Calculated properties

With optB88-vdW//rev-vdW-DF2, we obtain for the reaction Ru(chd)(CO)3* → Ru(chd)(CO)2* + CO* on Ru(10-15) precovered with 5.9 NH per nm² (1.69 nm² cell, chd: 1,3-cyclohexadiene) (remark: the same calculation in rev-vdW-DF2 missed its lab check on clean surfaces' barriers; the layer rearranges into a higher form than its reference, and a lower one may exist; the search may have missed a lower arrangement of the layer; the clean surface was searched harder than the layer; it binds differently on the clean surface) a ΔΔE_TS (covered − clean, each vs. gas phase) of 1.19 eV.
Calculations on the elementary step Ir(acac)(CO)2* → Ir(CH3C(O)CC(CH3)O)(CO)2* + H* on Zn-precovered Ir(111) (15.5 Zn/nm²) (1.61 nm² cell, acac: acetylacetonate) with RPBE//rev-vdW-DF2 (remark: it binds differently on the clean surface) yield a ΔΔE_TS (covered − clean, each vs. gas phase) of 3.63 eV.